DFT results

## CaCuSF (P4/nmm, No. 129)
r2SCAN shifted to the HSE06 gap results
n(E ⊥ c) at 589 nm: 2.41
nc(589 nm): 2.29

## ZnSiF6·6H2O (R-3, No. 148)
r2SCAN+rVV10 shifted to the HSE06 gap results
n(E ⊥ c) at 589 nm: 1.41
nc(589 nm): 1.42
measured: refractive index 1.386 (hexagonal, single crystal, at 486.1 nm, in the basal plane), refractive index 1.3956 (at 589 nm, along c, 298 K)